First-principles data

compound; case; theory; remark; result
TiN(111), with a full layer of O in the places of the next N, and H on one O in three, carrying the product of O-H* + Mo(MeCp)(CO)2(NO) → O-Mo(CO)2(NO)* + MeCpH; reaction Mo(CO)2(NO)* + H2 → Mo(CO)(NO)(H2)* + CO, 0.93 nm² cell; optB88-vdW//r2SCAN+rVV10; "not checked against measurements; a higher saddle may lie on the way"; "activation barrier (from the adsorbed state) 1.59 eV; transition-state energy (relative to the separated reactants) 1.46 eV"
OH-covered m-HfO2(-111) (terminal hydroxyls: 2.3 nm⁻², bridging hydroxyls: 2.3 nm⁻²); "reaction O-[C3H9Si]* + Ru(EtCp)2 → O-Ru(EtCp)* + [C3H9Si]EtCp (Ru(EtCp)2 = bis(ethylcyclopentadienyl)ruthenium) at a full inhibitor layer of (dimethylamino)trimethylsilane (bound by SiMe3(NMe2) + H* → SiC3H9* + C2H7N; 3.1 per nm²), 1.31 nm² cell"; r2SCAN+rVV10; "not checked against measurements; crowded by its periodic images; from a constrained structure, not a true saddle"; activation barrier (from the adsorbed state) 6.00 eV